Simulation summary

We ran r2SCAN+D3(BJ) on CsPbI3 [Pm-3m] (lattice fixed to that of CsPbBr3) and found that its me* is 0.10 m_0.
When K2ZrO3 [Pnma] (+6.75% [001]/[010] shear strain) is calculated with DFT-LDA, the me* is 0.52 m_0.